Compound  Space group  Functional  Result
TaFeP (tantalum iron phosphide)  Pnma, no. 62  LDA  lattice constant a 6.023 Å; lattice constant b 3.537 Å; lattice constant c 6.822 Å; density 12.24 g/cm³; mean distance to the nearest neighbour 2.323 Å; shortest distance between two atoms 2.216 Å
In3GaAs2Sb2  Pm  r²SCAN  lattice constant a 6.212 Å; lattice constant b 5.597 Å; lattice constant c 6.435 Å; β of the conventional cell 118.4 °